Compound	Symmetry	System	Theory	Remark	Calculated E_gap [eV]	observed
Ge2As2Te5	#164	+1.6% biaxial strain in the (0001) plane	DFT-LDA	doubtful: the gap is so narrow that the bands may be crossed or inverted	0.12	-
ordered WSe1.5Te0.5	#156	-	HSE06 hybrid DFT	-	1.27	-
hafnium silicate	#149	-	DFT (PBE)	-	4.78	HfSiO4 (amorphous): band gap = 6.0 eV
cupric oxide	#194	at 0.5 GPa	PBE+D3(BJ)	-	0.00	-
VCa2N3	#15	+0.75% biaxial strain in the (001) plane	HSE06 hybrid DFT	-	2.75	-
Pb2HfTiO6	P4mm	-	HSE06 hybrid DFT	-	3.74	-
Zn4MgSSe4	#44	on the lattice of MgCd4SSe4	PBE+D3(BJ)	-	0.82	-
Co4InAlB4	Cmmm	-	r2SCAN meta-GGA	-	0.00	-